At the r²SCAN+rVV10 level, 4-layer MoSe2 with AbA CaC BcB CbC stacking (bottom-up stacking notation, uppercase anions) (remark: not checked against measurements) shows a valence band maximum at the Γ point with respect to the top-surface vacuum level of -5.208 eV, a layer-resolved VBM weight (layer 1, numbered bottom to top) of 19 %, a layer-resolved VBM weight (layer 2, numbered bottom to top) of 50 %, a layer-resolved VBM weight (layer 3, numbered bottom to top) of 27 %, a layer-resolved VBM weight (layer 4, numbered bottom to top) of 4 % and a conduction band minimum at 0.56 of the way along Γ–K relative to the top vacuum level of -4.097 eV.
At the DFT-LDA level, a 180°-twisted HfSe2 bilayer with AbC AcB stacking (under -4% biaxial strain, stacking listed bottom to top, anions in uppercase) (remark: not checked against measurements; rough, as the gap is nearly or fully closed) shows an E_v vs. top-surface vacuum level of -5.031 eV and a CBM vs. vacuum (top surface) of -5.424 eV.
According to optB86b-vdW, a 180°-twisted HfS2 bilayer with AbC AcB stacking (layers pressed together at 2 GPa, registry given from bottom to top, anions as capital letters) (remark: not checked against measurements) has an E_v vs. top-surface vacuum level of -6.418 eV and a CBM vs. vacuum (top surface) of -5.302 eV.
At the HSE06 on r²SCAN+rVV10 geometries level, a 5-layer stack of MoS2 in AbA BcB CbC BcB AbA stacking (sites lettered from the bottom, anions in capitals) (remark: not checked against measurements) shows a valence band maximum at the Γ point with respect to the top-surface vacuum level of -5.722 eV, a layer-resolved VBM weight (layer 1, numbered bottom to top) of 5 %, a layer-resolved VBM weight (layer 2, numbered bottom to top) of 26 %, a layer-resolved VBM weight (layer 3, numbered bottom to top) of 37 %, a layer-resolved VBM weight (layer 4, numbered bottom to top) of 26 % and a layer-resolved VBM weight (layer 5, numbered bottom to top) of 5 %.
At the r²SCAN+rVV10 level, parallel-stacked bilayer BN (Ab Bc registry) (layers pressed together at 8 GPa, registry given from bottom to top, anions as capital letters) (remark: not checked against measurements) shows a K-point valence band edge referenced to the upper vacuum level of -5.882 eV, a layer-resolved VBM weight (layer 1, numbered bottom to top) of 100 %, a layer-resolved VBM weight (layer 2, numbered bottom to top) of 0.00 %, a M-point conduction-band minimum (CBM) measured from the upper-surface vacuum level of -0.922 eV, a proportion of the conduction-band-edge state localised in layer 1 from the bottom of 31 % and a proportion of the conduction-band-edge state localised in layer 2 from the bottom of 69 %.
According to r²SCAN+rVV10, a 5-layer stack of WS2 in AbA BaB AcA CaC AcA stacking (bottom-up stacking notation, uppercase anions) (remark: not checked against measurements) has a valence band maximum at the Γ point with respect to the top-surface vacuum level of -5.342 eV, a layer-resolved VBM weight (layer 1, numbered bottom to top) of 3 %, a layer-resolved VBM weight (layer 2, numbered bottom to top) of 20 %, a layer-resolved VBM weight (layer 3, numbered bottom to top) of 39 %, a layer-resolved VBM weight (layer 4, numbered bottom to top) of 31 % and a layer-resolved VBM weight (layer 5, numbered bottom to top) of 7 %.
At the rev-vdW-DF2 level, a 3-layer stack of MoSi2N4 in AbBcBbA CaAbAaC AbBcBbA stacking (bottom-up stacking notation, uppercase anions) (remark: not checked against measurements) shows an E_v vs. top-surface vacuum level of -5.411 eV and a CBM vs. vacuum (top surface) of -3.831 eV.
At the r²SCAN+rVV10 level, single-layer PtS2 stacked on polar single-layer Ga2S3 with the α-In2Se3 structure (cells: 1×1 on 1×1, polar layer: strained to match, dipole toward PtS2, fourfold side at the interface) (remark: not checked against measurements) shows an E_VBM − E_vac(top) at 0.27 of the way from Γ to M of -5.587 eV, a layer-resolved VBM weight (layer 1, numbered bottom to top) of 100 %, a layer-resolved VBM weight (layer 2, numbered bottom to top) of 0.00 %, a vacuum-aligned CBM (top-side vacuum, 0.46 of the way from Γ to M) of -4.622 eV, a proportion of the conduction-band-edge state localised in layer 1 from the bottom of 2 % and a proportion of the conduction-band-edge state localised in layer 2 from the bottom of 98 %.
At the rev-vdW-DF2 level, monolayer H-MoTe2 on a polar monolayer of α-In2Se3 (2×2 on √3×√3 cells, rotated by 30°, the polar layer strained to fit, the polar layer's dipole away from H-MoTe2, which lies on its sixfold side) (remark: not checked against measurements; rough, as the gap is nearly or fully closed) shows an E_v vs. top-surface vacuum level of -5.095 eV and a CBM vs. vacuum (top surface) of -5.126 eV.
At the DFT-LDA level, a bilayer of α-In2Se3 (fourfold side up) on α-In2Se3 (fourfold side down) in AbBcA BcAaB stacking (sites lettered from the bottom, anions in capitals) (remark: not checked against measurements) shows an E_v vs. top-surface vacuum level of -5.062 eV and a CBM vs. vacuum (top surface) of -4.648 eV.
According to DFT-LDA, an SnS-type monolayer of SnSe (at -2% biaxial strain, relaxed from a polar start) (remark: not checked against measurements; it has no polar well) has an E_v vs. top-surface vacuum level of -4.061 eV and a CBM vs. vacuum (top surface) of -3.523 eV.
According to rev-vdW-DF2, an antiparallel bilayer of PtSe2 on GaSe in AbbA CbA stacking (sites lettered from the bottom, anions in capitals, strained to a common lattice) (remark: not checked against measurements) has an E_v vs. top-surface vacuum level of -5.608 eV and a CBM vs. vacuum (top surface) of -4.555 eV.
According to DFT (PBEsol), an SnS-type monolayer of GeS (at -2% strain along the armchair axis with the other axis held, relaxed from a polar start) (remark: not checked against measurements) has an E_v vs. top-surface vacuum level of -4.469 eV and a CBM vs. vacuum (top surface) of -3.304 eV.
At the rev-vdW-DF2 level, a 4-layer stack of H-MoTe2 in AbA CaC AbA BcB stacking (bottom-up stacking notation, uppercase anions) (remark: not checked against measurements) shows an E_v vs. top-surface vacuum level of -5.063 eV and a CBM vs. vacuum (top surface) of -4.225 eV.
According to rev-vdW-DF2 with spin-orbit coupling, a stack of WSe2, MoSe2 and WSe2 (bottom to top) in AbA CaC AcA stacking (sites lettered from the bottom, anions in capitals, strained to a common lattice) (remark: not checked against measurements) has a K-point valence band edge referenced to the upper vacuum level of -5.031 eV, a layer-resolved VBM weight (layer 1, numbered bottom to top) of 99 %, a layer-resolved VBM weight (layer 2, numbered bottom to top) of 1 %, a layer-resolved VBM weight (layer 3, numbered bottom to top) of 0.00 %, a conduction band minimum at 0.56 of the way along Γ–K relative to the top vacuum level of -4.127 eV and a proportion of the conduction-band-edge state localised in layer 1 from the bottom of 12 %.
According to HSE06 on r²SCAN+rVV10 geometries, the AbA CaC stacking configuration of the H-WSTe-on-MoSe2 bilayer (S-W-Te, S facing MoSe2) (anion positions in capital letters, lowest plane first, strained to remove the lattice mismatch) (remark: not checked against measurements) has a valence band maximum at the Γ point with respect to the top-surface vacuum level of -3.971 eV, a layer-resolved VBM weight (layer 1, numbered bottom to top) of 56 %, a layer-resolved VBM weight (layer 2, numbered bottom to top) of 44 %, a conduction band minimum at 0.56 of the way along Γ–K relative to the top vacuum level of -2.860 eV, a proportion of the conduction-band-edge state localised in layer 1 from the bottom of 4 % and a proportion of the conduction-band-edge state localised in layer 2 from the bottom of 96 %.
According to rev-vdW-DF2 with spin-orbit coupling, an antiparallel bilayer of HfS2 on GaS in AbbA CbA stacking (sites lettered from the bottom, anions in capitals, strained to a common lattice) (remark: not checked against measurements) has a VBM relative to the vacuum level above (at 0.20 of the way from Γ to K) of -6.311 eV, a layer-resolved VBM weight (layer 1, numbered bottom to top) of 82 %, a layer-resolved VBM weight (layer 2, numbered bottom to top) of 18 %, a M-point conduction-band minimum (CBM) measured from the upper-surface vacuum level of -5.378 eV, a proportion of the conduction-band-edge state localised in layer 1 from the bottom of 1 % and a proportion of the conduction-band-edge state localised in layer 2 from the bottom of 99 %.
According to DFT-LDA, a pair of identically oriented InSe monolayers stacked as AbbA BccB (bottom-up stacking notation, uppercase anions) (remark: not checked against measurements) has an E_v vs. top-surface vacuum level of -5.798 eV and a CBM vs. vacuum (top surface) of -4.731 eV.
According to r²SCAN+rVV10, an antiparallel bilayer of SnS2 on H-MoTe2 in AbA CbA stacking (anion positions in capital letters, lowest plane first, strained to remove the lattice mismatch) (remark: not checked against measurements) has a K-point valence band edge referenced to the upper vacuum level of -5.249 eV, a layer-resolved VBM weight (layer 1, numbered bottom to top) of 100 %, a layer-resolved VBM weight (layer 2, numbered bottom to top) of 0.00 %, a M-point conduction-band minimum (CBM) measured from the upper-surface vacuum level of -5.030 eV, a proportion of the conduction-band-edge state localised in layer 1 from the bottom of 8 % and a proportion of the conduction-band-edge state localised in layer 2 from the bottom of 92 %.
According to rev-vdW-DF2 with spin-orbit coupling, a bilayer of PtSSe (S-Pt-Se from the bottom) on H-MoTe2 in AbA BcA stacking (anion positions in capital letters, lowest plane first, strained to remove the lattice mismatch) (remark: not checked against measurements) has a VBM relative to the vacuum level above (at 0.17 of the way from Γ to K) of -4.807 eV, a layer-resolved VBM weight (layer 1, numbered bottom to top) of 67 %, a layer-resolved VBM weight (layer 2, numbered bottom to top) of 33 %, a conduction band minimum at 0.77 of the way along Γ–K relative to the top vacuum level of -4.363 eV, a proportion of the conduction-band-edge state localised in layer 1 from the bottom of 12 % and a proportion of the conduction-band-edge state localised in layer 2 from the bottom of 88 %.
According to rev-vdW-DF2 with spin-orbit coupling, a parallel bilayer of HfS2 on H-MoTe2 in AbA CaB stacking (anion positions in capital letters, lowest plane first, strained to remove the lattice mismatch) (remark: not checked against measurements; rough, as the gap is nearly or fully closed) has a K-point valence band edge referenced to the upper vacuum level of -5.316 eV, a layer-resolved VBM weight (layer 1, numbered bottom to top) of 100 %, a layer-resolved VBM weight (layer 2, numbered bottom to top) of 0.00 %, a M-point conduction-band minimum (CBM) measured from the upper-surface vacuum level of -5.432 eV, a proportion of the conduction-band-edge state localised in layer 1 from the bottom of 1 % and a proportion of the conduction-band-edge state localised in layer 2 from the bottom of 99 %.
According to optB86b-vdW, single-layer SnS2 stacked on polar single-layer Ga2Se3 with the α-In2Se3 structure (cells: 1×1 on 1×1, polar layer: strained to match, dipole toward SnS2, fourfold side at the interface) (remark: not checked against measurements; rough, as the gap is nearly or fully closed) has an E_v vs. top-surface vacuum level of -5.402 eV and a CBM vs. vacuum (top surface) of -5.427 eV.
According to rev-vdW-DF2, a stack of α-In2Se3-type Ga2Se3 (fourfold side down), α-In2Se3-type Ga2Se3 (fourfold side up) and α-In2Se3-type Ga2Se3 (fourfold side down) (bottom to top) in AbBcA BcAaB AbBcA stacking (bottom-up stacking notation, uppercase anions) (remark: not checked against measurements) has an E_v vs. top-surface vacuum level of -6.150 eV and a CBM vs. vacuum (top surface) of -5.542 eV.
At the rev-vdW-DF2 with spin-orbit coupling level, parallel-stacked bilayer WSe2 in AbA BcB registry (under -2% biaxial strain, stacking listed bottom to top, anions in uppercase) (remark: not checked against measurements) shows a K-point valence band edge referenced to the upper vacuum level of -5.023 eV, a layer-resolved VBM weight (layer 1, numbered bottom to top) of 1 %, a layer-resolved VBM weight (layer 2, numbered bottom to top) of 99 %, a conduction band minimum at 0.55 of the way along Γ–K relative to the top vacuum level of -4.039 eV, a proportion of the conduction-band-edge state localised in layer 1 from the bottom of 58 % and a proportion of the conduction-band-edge state localised in layer 2 from the bottom of 42 %.